Simulation summary

Crystal	Space group	Method	Spin polarisation at Fermi level [%]
rhombohedral SrBi2FeO6	#146	r2SCAN+U	-93
monoclinic Sr4IrBi	#15	r²SCAN	-10